With SOGGA, we obtain for VCrO2 (space group R-3m) (on the lattice of VMoO2) a density of states N(E) averaged over approximately EF ± 0.2 eV of 0.711 states/eV per atom, a Fermi velocity averaged over the Fermi surface of 2.786 10⁵ m/s, a spin polarization near the Fermi level of 17.11 % and a highest spin magnetic moment among all atomic sites of 2.544 μ_B. With r²SCAN, we obtain for tetragonal AgNbSi2 (space group P4/nmm) a density of states N(E) averaged over approximately EF ± 0.2 eV of 0.230 states/eV per atom, a G_VRH of 81.84 GPa, an E_VRH of 208.4 GPa, a C11 of 257.4 GPa, a C12 of 161.3 GPa and a C13 of 86.19 GPa. With GGA-PBEsol, we obtain for orthorhombic EuSe2 (space group Immm) a density of states N(E) averaged over approximately EF ± 0.2 eV of 1.018 states/eV per atom, a spin polarization near the Fermi level of 94.40 %, a highest spin magnetic moment among all atomic sites of 6.287 μ_B and a ΔE relative to P4/nmm of 127.9 meV per atom. Calculations on Mg2NbO3 (space group P-3m1) with LDA yield a density of states N(E) averaged over approximately EF ± 0.2 eV of 0.165 states/eV per atom. Calculations on orthorhombic Nb3W3Zr2 (space group Immm) (sheared by +1.2% between the [100] and [001] axes) with GGA-PBEsol yield a density of states N(E) averaged over approximately EF ± 0.2 eV of 1.077 states/eV per atom, a strain energy per atom of 0.394 meV per atom and a shear stress τ of 0.596 GPa. Calculations on Zr2TiCN2 (space group P3m1) (+1.2% shear strain between [0001] and [1-100]) with GGA-PBEsol yield a density of states N(E) averaged over approximately EF ± 0.2 eV of 0.322 states/eV per atom, a strain energy per atom of 1.003 meV per atom and a shear stress τ of 2.336 GPa. With r²SCAN, we obtain for Hf2Ti2NbN5 (space group R-3m) (+2.4% biaxial strain in the (0001) plane) a density of states N(E) averaged over approximately EF ± 0.2 eV of 0.366 states/eV per atom, a strain energy per atom of 18.16 meV per atom and an average in-plane stress (σxx + σyy)/2 (tensile > 0) of 11.02 GPa. With GGA-PBEsol, we obtain for hexagonal Ag2Al3FeGa3 (space group P-62m) a density of states N(E) averaged over approximately EF ± 0.2 eV of 0.602 states/eV per atom.